Simulation summary

Hf2TiNiSi4 (space group Pm) by LAK => DOS within ~0.2 eV of E$_{F}$ 0.463 states/eV per atom
TiPdSi2 (space group Pmc21), +3% biaxial strain in the (001) plane, other dimensions held by GGA-PBEsol (remark: doubtful: the average over energy may be far from the value at the Fermi level itself, and can even change the other way) => DOS within ~0.2 eV of E$_{F}$ 0.442 states/eV per atom